Relaxed structures from a DFT study of a recoiling B atom in BN; hexagonal BN structure, bonded to 3 N, 192-atom cell at 0 K, at r2SCAN+rVV10's lattice, 33° from pointing at a bonded neighbour, on a line that passes 0.1 Å from the B atom 2.5 Å ahead

They can include metastable forms, forms that only their symmetry keeps from distorting, and reference structures, such as a clean host or a free molecule. Many lattices were held, and may come from another functional. Learned potentials proposed many of the starting structures, and made any amorphous part.

A supercell after a recoil (96 B and 96 N atoms), relaxed in r2SCAN:
192
Lattice="0 0 12.9958 7.4954 8.6549 6.4979 -7.4954 8.6549 6.4979" pbc="T T T"
B 0.817 2.206 1.701
N 0.122 1.571 4.895
B -2.378 3.011 4.908
B 0.117 3.013 4.906
N -1.13 3.735 4.911
N 1.367 3.737 4.895
B -3.628 5.174 4.895
B -1.131 5.18 4.919
B 1.362 5.185 4.911
B 3.862 5.178 4.904
N -4.885 5.885 4.893
N -2.38 5.9 4.903
N 0.114 5.906 4.924
N 2.613 5.901 4.906
N -3.613 9.479 7.846
N -2.439 7.308 8.038
B -3.665 8.032 7.994
B 0.064 1.554 8.125
N -2.45 2.995 8.112
N 0.063 2.992 8.136
N 2.579 2.992 8.13
B -1.194 3.709 8.129
B 1.318 3.706 8.146
N -1.197 5.147 8.133
N -3.704 5.164 8.082
N 3.828 5.182 8.143
B -4.948 5.9 8.089
B -2.444 5.869 8.087
B 5.07 5.942 8.131
N -4.941 7.359 8.092
N 5.069 7.416 8.14
B -1.192 8.046 8.111
B 6.315 8.21 8.134
N -1.197 9.47 8.1
N 6.153 9.699 8.118
B -4.776 10.091 8.086
B 4.839 10.224 8.126
N 1.31 5.145 8.171
B 0.054 5.866 8.169
B 2.556 5.871 8.171
N 0.045 7.302 8.203
N 2.535 7.307 8.196
B 1.28 8.029 8.217
B 3.762 8.045 8.166
B -6.171 8.109 8.163
N 1.242 9.471 8.243
N 3.67 9.469 8.161
B 0.006 10.198 8.179
B 2.447 10.207 8.195
N -6.03 9.582 8.263
B -2.372 3.013 11.348
B -3.617 5.181 11.318
N -4.862 5.907 11.302
B -4.867 7.346 11.334
N -6.119 8.067 11.345
N -3.619 8.066 11.35
N 0.111 1.565 11.394
B 0.125 3.008 11.403
N -1.12 3.732 11.382
N 1.378 3.726 11.446
B -1.121 5.175 11.386
N -2.368 5.899 11.355
N 0.129 5.893 11.428
B -2.37 7.341 11.362
B 0.126 7.337 11.414
B 2.626 7.331 11.443
B 5.123 7.33 11.407
N -1.122 8.059 11.386
N 1.376 8.054 11.429
N 3.873 8.056 11.432
N 6.371 8.061 11.373
B -6.124 9.506 11.376
B -3.62 9.507 11.371
B -1.127 9.502 11.381
B 1.372 9.498 11.41
B 3.87 9.498 11.417
B 6.367 9.501 11.391
N -4.874 10.229 11.376
N -2.376 10.226 11.385
N 0.122 10.22 11.396
N 2.621 10.221 11.412
N 5.118 10.223 11.407
B -4.877 11.671 11.397
B -2.379 11.666 11.387
B 0.117 11.661 11.393
B 2.618 11.663 11.4
N -3.63 12.39 11.396
N -1.132 12.385 11.392
N 1.366 12.381 11.396
N 3.868 12.386 11.398
B -1.137 13.826 11.396
B 1.361 13.821 11.394
N 0.113 14.546 11.397
N -2.385 14.551 11.399
B 1.379 5.172 11.453
B 3.884 5.156 11.488
N 2.629 5.886 11.475
N -0.539 2.271 14.605
B -1.369 3.498 14.607
B 1.832 3.579 14.648
N -1.165 4.964 14.617
N 1.42 4.984 14.648
N -3.729 5.154 14.625
B 0.1 5.69 14.632
B -2.425 5.782 14.618
B -4.965 5.887 14.626
N -2.415 7.241 14.613
N 0.08 7.182 14.625
N -4.937 7.322 14.614
N 2.561 7.297 14.648
B -3.664 8.004 14.609
B -1.163 7.958 14.612
B 1.298 7.985 14.624
B 3.805 8.043 14.642
B -6.184 8.051 14.617
B 6.305 8.057 14.638
N -1.172 9.427 14.594
N 1.299 9.444 14.597
N -6.176 9.491 14.613
N -3.664 9.459 14.608
N 3.798 9.484 14.616
N 6.305 9.495 14.625
B -4.916 10.199 14.613
B -2.412 10.182 14.599
B 0.059 10.183 14.599
B 2.541 10.194 14.599
B 5.049 10.208 14.618
N -2.419 11.644 14.6
N 0.057 11.647 14.579
N 2.54 11.649 14.582
B -3.664 12.379 14.625
B -1.181 12.391 14.602
B 1.295 12.387 14.582
B 3.792 12.37 14.592
N -1.183 13.861 14.6
N 1.292 13.852 14.588
B 0.051 14.607 14.607
N 0.058 16.094 14.635
N 3.832 5.172 14.708
B 2.595 5.868 14.67
B 5.069 5.899 14.685
N 5.057 7.337 14.658
N -2.452 10.187 17.5
B -3.703 9.459 17.689
N 0.152 10.245 17.703
B 0.148 11.683 17.7
N -1.094 12.409 17.712
N 1.397 12.405 17.72
N -3.648 8.04 17.804
B 1.369 9.519 17.784
B 3.866 9.507 17.837
N -4.902 10.216 17.823
N 2.629 10.232 17.782
B 2.632 11.674 17.766
N 3.882 12.395 17.807
B -1.113 13.826 17.796
B 1.383 13.841 17.765
N 0.134 14.562 17.783
B 0.127 15.997 17.835
B -4.893 7.321 17.854
B -2.369 7.349 17.908
B 2.607 7.348 17.888
B 5.108 7.339 17.888
B 0.106 7.361 17.949
N -6.138 8.052 17.864
N 1.365 8.07 17.885
N 3.863 8.063 17.869
N 6.359 8.057 17.892
B -6.148 9.495 17.859
B 6.357 9.5 17.885
N 5.117 10.226 17.857
B -4.858 11.667 17.933
N -2.369 14.547 17.912
N -1.137 8.078 18.024
B -1.128 9.572 18.017
B -2.314 11.633 18.025
N -3.612 12.372 18.058
N -1.991 10.439 18.999
B -2.371 10.23 20.581
N 4.825 11.639 21.109
N -2.509 11.669 21.065
B -3.722 12.388 21.127
B -1.255 12.385 21.143
B 3.647 12.386 21.132
N 1.276 13.825 21.142
N 0.057 15.992 21.134
N 2.433 11.65 21.165
N -0.018 11.653 21.151
B 1.212 12.381 21.155
N -1.201 13.828 21.186
B 0.044 14.55 21.154
B 0.108 15.986 24.384

A supercell after a recoil (96 B and 96 N atoms), relaxed in r2SCAN:
192
Lattice="0 0 12.9958 7.4954 8.6549 6.4979 -7.4954 8.6549 6.4979" pbc="T T T"
B 0.074 1.529 1.649
N -2.423 5.921 4.838
N 0.077 1.602 4.875
B -2.423 3.042 4.875
B 0.076 3.042 4.88
B 2.578 3.042 4.907
N -1.173 3.762 4.867
N 1.327 3.762 4.885
B -3.675 5.202 4.864
B -1.171 5.202 4.854
B 1.331 5.203 4.884
B 3.825 5.207 4.923
N -4.927 5.919 4.87
N 0.081 5.918 4.851
N 2.576 5.927 4.896
N 5.072 5.929 4.922
N -1.166 9.475 8.01
B 0.079 1.538 8.099
N -2.42 2.983 8.096
N 0.078 2.982 8.09
N 2.579 2.978 8.101
B -1.172 3.709 8.091
B 1.33 3.703 8.095
N 1.327 5.146 8.092
N 3.829 5.143 8.104
N -3.67 5.152 8.099
N -1.175 5.153 8.084
B -4.919 5.871 8.115
B -2.424 5.884 8.081
B 0.077 5.874 8.093
B 2.579 5.866 8.101
B 5.077 5.862 8.116
N -4.921 7.319 8.126
N -2.431 7.328 8.057
N 0.077 7.313 8.099
N 2.58 7.309 8.106
N 5.079 7.308 8.114
B -6.164 8.028 8.137
B 1.327 8.031 8.111
B 3.827 8.028 8.116
B 6.325 8.025 8.125
B -3.678 8.059 8.09
B -1.172 8.057 8.06
N -3.701 9.509 8.065
N 1.33 9.473 8.133
N 3.83 9.473 8.125
N 6.329 9.472 8.131
B -4.918 10.167 8.128
B 0.064 10.184 8.111
B 2.575 10.193 8.134
B 5.076 10.191 8.126
N -6.166 9.493 8.157
N 0.072 1.603 11.342
B 0.075 3.048 11.322
B 2.583 3.062 11.28
N 1.319 3.769 11.291
B 1.322 5.214 11.307
B 3.816 5.215 11.285
N 0.072 5.933 11.347
N 2.565 5.941 11.297
N 5.072 5.939 11.331
B 2.57 7.377 11.337
B 5.072 7.373 11.348
B -2.424 3.046 11.361
N -1.175 3.767 11.35
B -3.672 5.211 11.36
B -1.175 5.211 11.351
N -4.918 5.933 11.357
N -2.423 5.931 11.365
B -4.918 7.374 11.365
B -2.422 7.374 11.369
B 0.073 7.376 11.359
N -6.167 8.098 11.366
N -3.67 8.095 11.375
N -1.175 8.095 11.378
N 1.321 8.098 11.365
N 3.821 8.097 11.354
N 6.323 8.097 11.358
B -6.168 9.537 11.378
B -3.668 9.537 11.387
B -1.176 9.537 11.391
B 1.322 9.538 11.381
B 3.821 9.536 11.369
B 6.321 9.535 11.37
N -4.919 10.258 11.386
N -2.424 10.257 11.416
N 0.073 10.257 11.401
N 2.572 10.258 11.383
N 5.072 10.257 11.373
B -2.423 11.697 11.418
B 0.072 11.697 11.413
B 2.571 11.697 11.39
N -3.672 12.421 11.425
N -1.175 12.42 11.429
N 1.322 12.417 11.408
N 3.823 12.417 11.377
B -1.175 13.861 11.421
B 1.319 13.856 11.398
N 0.074 14.583 11.408
N -2.401 2.978 14.62
N 0.131 2.971 14.642
B -1.148 3.696 14.622
B 1.377 3.669 14.648
N -3.661 5.139 14.614
N -1.153 5.131 14.609
N 1.363 5.098 14.627
B 0.094 5.841 14.608
B -4.917 5.859 14.623
B -2.413 5.857 14.607
N -4.915 7.302 14.611
N -2.412 7.298 14.609
N 0.092 7.285 14.605
N 2.58 7.301 14.621
B -6.165 8.027 14.612
B -3.665 8.023 14.61
B -1.161 8.015 14.609
B 1.332 8.024 14.606
B 3.83 8.028 14.625
B 6.326 8.028 14.632
N -6.166 9.47 14.598
N -3.664 9.466 14.618
N -1.164 9.46 14.623
N 1.331 9.464 14.605
N 3.828 9.469 14.607
N 6.325 9.47 14.605
B -4.916 10.191 14.605
B -2.415 10.188 14.617
B 0.083 10.189 14.615
B 2.579 10.192 14.604
B 5.077 10.194 14.601
N -2.416 11.63 14.62
N 0.082 11.631 14.616
N 2.579 11.635 14.603
B -3.665 12.354 14.616
B -1.169 12.353 14.627
B 1.329 12.355 14.613
B 3.827 12.361 14.598
N -1.168 13.799 14.617
N 1.329 13.801 14.615
B 0.08 14.519 14.62
N 0.082 15.968 14.624
N 3.809 5.135 14.723
B 2.583 5.87 14.652
N 5.074 7.303 14.654
B -4.935 7.355 17.831
B -2.423 7.358 17.805
B 0.089 7.356 17.83
N -6.175 8.09 17.848
N -3.684 8.068 17.787
N -1.162 8.068 17.79
B -6.174 9.538 17.819
B -3.712 9.497 17.801
B -1.133 9.496 17.836
N -4.928 10.256 17.785
B 0.066 11.716 17.849
N -3.691 12.45 17.772
N -1.156 12.447 17.845
N 1.329 12.425 17.833
B -1.167 13.868 17.822
B 1.327 13.868 17.837
N 0.084 14.596 17.824
B 0.078 16.032 17.848
B 2.577 7.371 17.882
B 5.072 7.372 17.903
N 1.329 8.09 17.853
N 3.824 8.093 17.889
N 6.32 8.093 17.889
B 1.328 9.537 17.857
B 3.823 9.537 17.876
B 6.32 9.536 17.866
N -2.424 10.174 17.893
N 0.079 10.255 17.851
N 2.576 10.258 17.861
N 5.072 10.258 17.87
B 2.573 11.703 17.851
N 3.824 12.422 17.858
B -2.432 11.752 18.161
N -2.506 10.852 19.292
B -2.419 10.275 20.703
N 2.579 11.636 21.129
B 3.831 12.352 21.117
N 0.079 15.961 21.134
N 0.063 11.636 21.182
B 1.317 12.351 21.153
N -1.174 13.802 21.247
N 1.328 13.797 21.152
B -2.415 14.518 21.209
B 0.08 14.519 21.174
B -3.639 12.373 21.272
B -1.189 12.358 21.28
N -2.461 11.653 21.385
B 0.072 16.025 24.381
